First-principles data

Compound  Symmetry  Theory  Formation energy [eV per atom]
In<sub>5</sub>Pt<sub>2</sub>Nb<sub>4</sub>  P2/m, no. 10  DFT-PBEsol  -0.22